Formula  System  Functional  Sb-O internuclear distance across the new bond in the optimized product structure [Å]
OH-terminated α-Al2O3(0001) with a bridging-OH coverage of 15.3 per nm²  reaction O-H* + SbCl3 → O-SbCl2* + HCl (first ligand exchange), slab model with a 1.37 nm² lateral cell  r²SCAN+rVV10  1.94